compound & space group & case & expt. & method & remark & result \\
\hline
CdI2-type platinum(IV) selenide & - & two-dimensional structure, 2L & - & LDA (VWN) & - & calculated direct gap E$_g$,dir 0.737 eV \\
tetragonal LaCo$_2$Ge$_2$(1 0 1) surface & I4/mmm, No. 139 & 11.4 Å thick film & - & r²SCAN & doubtful: it includes the strain energy of another functional's geometry & specific surface energy 1.50 J m⁻² \\
rhombohedral Zr$_3$N$_2$ & R$\bar{3}$c, No. 167 & - & - & DFT-LDA & - & mean density of states in a window of roughly ±0.2 eV centred on E$_F$ 0.417 states/eV per atom \\
NaCl-type gallium mononitride(0 0 1) surface & - & 10.7 Å thick film & bulk GaN (2H, P63mc): band gap 3.39 eV (300 K) & HSE & - & calculated direct gap E$_g$,dir 2.694 eV \\
monoclinic SnNbVS$_6$ & Cm, No. 8 & two-dimensional structure, 1L nanosheet & - & PBE+D3(BJ) & - & net spin moment 0.13 μB per atom \\
cubic TiNiSi(1 1 0) surface & F$\bar{4}$3m, No. 216 & 7.9 Å thick film & - & GGA-PBEsol & doubtful: the gap is so narrow that the bands may be crossed or inverted & calculated energy band gap 0.12 eV \\
tetragonal BaPbTi$_2$O$_6$ & P4mm, No. 99 & - & - & r²SCAN & doubtful: it includes the strain energy of another functional's geometry & alloy formation enthalpy from the P4mm parent compounds PbTiO$_3$ and BaTiO$_3$ 10.35 meV per atom \\
cubic ordered Ge$_{2.5}$Si$_{0.5}$N$_4$ & F$\bar{4}$3m, No. 216 & - & - & revPBE+D3(BJ) & - & calculated widest gap in the density of states around E$_F$ 2.079 eV; calculated occupied-unoccupied gap 2.079 eV \\
platinum & - & (001) thin film, ~10 Å thick, outermost Pt replaced by Cu & - & GGA-PBE & - & calculated energy band gap 0.00 eV \\
Sc2TaNbO8 & P2 & - & - & PBEsol0 & doubtful: it includes the strain energy of another functional's geometry & alloy formation enthalpy from the P2/c parent compounds ScTaO$_4$ and ScNbO$_4$ 0.028 meV per atom \\
orthorhombic Ge$_2$SiN$_4$ & Imma, No. 74 & neutral vacancy on the N sublattice (next to 2 Ge and 2 Si), 28-atom simulation cell, with respect to the elemental phases & - & DFT-LDA & doubtful: it includes the strain energy of another functional's geometry & defect formation energy 3.60 eV \\
Pb2ZrTiO6 & P4mm & - & - & GGA-PBE & - & enthalpy of formation -2.42 eV atom⁻¹ \\